rVV10 gives ZnPS3 (space group R-3) a volume of 20.3 Å³ per atom.

EAM (force field) gives NiCo2Pd (space group P3m1) a volume of 12.2 Å³ per atom.

r²SCAN+rVV10 predicts that Bi4AuAg3Sr4 (space group P-43m, No. 215) has a volume of 29.9 Å³ per atom.

r²SCAN+D3(BJ) gives ordered Hf0.75Zr0.25Se3 (space group Cm, No. 8) a volume of 23.7 Å³ per atom.